ZnS in F-43m, B migration by the interstitial mechanism, zinc-blende, charge +3 by HSE06 => migration barrier in all three dimensions 1.30 eV
zinc-blende GaAs, diffusion of the N_As-V_As complex, 1+ charge state by HSE06 => migration barrier in all three dimensions 2.65 eV, highest transition-state energy among solute hops 2.65 eV
Al2O3, H migration by the interstitial mechanism, θ-phase, charge -1 by RPA+ on HSE06's orbitals (remark: this method missed its lab check) => ΔEm ([0 1 0] direction) 1.36 eV
wurtzite GaN, diffusion of the Al_Ga-V_Ga complex, 3- charge state by r²SCAN => energy barrier for migration within the (0 0 1) plane 2.23 eV, highest transition-state energy among solute hops 2.23 eV, upper bound on the 3D migration barrier 2.75 eV
scandium carbide Sc₄C₃ in I4̄3d, V_Sc migration, ion charge: 3, path: the easiest by r²SCAN on a learned potential's paths => diffusion barrier 0.87 eV
strontium bismuth oxide Sr₂Bi₂O₅ in Pnma, V_Sr migration, ion charge: 2, path: the easiest by r²SCAN on a learned potential's paths => diffusion barrier 1.41 eV
rutile SnO₂, interstitial argon diffusion, neutral charge state by CCSD(T) embedded in RPA+ (remark: this method missed its lab check) => ΔEm ([0 0 1] direction) 0.22 eV
wurtzite AlN, interstitial gallium diffusion, 3+ charge state by r²SCAN (remark: this method missed its lab check) => (0 0 1) in-plane migration barrier 1.39 eV
rhombohedral LaAlO₃, interstitial silver diffusion, 2+ charge state, unpaired electrons: 1 by HSE06 => migration barrier in all three dimensions 1.72 eV
tetradymite (Bi2Te2S) in R-3m, Bi migration by the vacancy mechanism, charge: 3, path: the easiest by r²SCAN+rVV10 on a learned potential's paths => diffusion barrier 1.39 eV
alpha-SrSiO₃ in C2/c, V_Sr migration, ion charge: 2, path: the easiest by r²SCAN on a learned potential's paths => diffusion barrier 1.58 eV
GaSb, O migration by the interstitial mechanism, zinc-blende, charge 0 by RPA+ on HSE06's orbitals => migration energy for three-dimensional diffusion 1.35 eV